First-principles data

| compound | space group | system | functional | remark | result | experiment |
|---|---|---|---|---|---|---|
| SSeTi | #24 | +2% uniaxial strain along [010] | LDA | - | direction-averaged hole mass mh (harmonic mean) 0.678 m_e; strain energy Es 0.253 meV per atom; axial stress under uniaxial loading (tensile positive) 0.406 GPa | - |
| TaNb3N4 | Cm | - | PBEsol | doubtful | direction-averaged hole mass mh (harmonic mean) 0.831 m_e | - |
| zinc-blende InP | F-43m | - | GLLB-SC | - | direction-averaged hole mass mh (harmonic mean) 0.175 m_e | hole mass 0.6 m_e (300 K) |
| O6PbSnTi2 | #38 | - | PBEsol | - | direction-averaged hole mass mh (harmonic mean) 0.511 m_e | - |
| HgLiNaTe2 | #119 | - | LDA | doubtful: the gap is so narrow that the bands may be inverted | direction-averaged hole mass mh (harmonic mean) 0.482 m_e | - |
| 87R-silicon carbide | - | +2.4% biaxial strain in the (0001) plane, other dimensions held | PBEsol | doubtful: the result may have an error that comes from the set-up or the analysis | direction-averaged hole mass mh (harmonic mean) 0.590 m_e | unstrained SiC (6H, P63mc): hole mass 1 m_e (single overall value) |
| Mg2O6SnZr | #146 | - | HLE17 | doubtful | direction-averaged hole mass mh (harmonic mean) 3.274 m_e | - |
| InIrS4 | #10 | - | PBEsol | doubtful: the gap is so narrow that the bands may be inverted | direction-averaged hole mass mh (harmonic mean) 0.718 m_e | - |
| B2Al5As4P3 | R3m | - | PBEsol | - | direction-averaged hole mass mh (harmonic mean) 0.331 m_e | - |
| Na2AlH5 | P4/mmm | - | r²SCAN | - | direction-averaged hole mass mh (harmonic mean) 0.947 m_e | - |
| carbonyl sulfide | #160 | at 1.5 GPa | r²SCAN+D3(BJ) | - | direction-averaged hole mass mh (harmonic mean) 2.913 m_e | - |
| Cs3HO4S | #215 | - | PBEsol | - | direction-averaged hole mass mh (harmonic mean) 0.502 m_e; modulus of rigidity (Hill average) 11.44 GPa; polycrystalline Young's modulus (Hill) 29.16 GPa; single-crystal elastic constant C11 38.28 GPa; single-crystal elastic constant C12 13.24 GPa | - |
| S2SeTeZn4 | #156 | +1% uniaxial strain along [0001] | r²SCAN | - | direction-averaged hole mass mh (harmonic mean) 0.324 m_e; strain energy Es 0.774 meV per atom; axial stress under uniaxial loading (tensile positive) 1.140 GPa | - |
| H16O4P2Sn6 | #2 | +1.5% biaxial strain in the (100) plane | r²SCAN+D3(BJ) | - | direction-averaged hole mass mh (harmonic mean) 1.492 m_e; strain energy Es 0.453 meV per atom; average in-plane stress (tensile positive) 0.342 GPa | - |
| HfO5W | #12 | - | AM05 | - | direction-averaged hole mass mh (harmonic mean) 2.200 m_e | - |
| AuIrS4 | #10 | - | TASK | - | direction-averaged hole mass mh (harmonic mean) 0.593 m_e | - |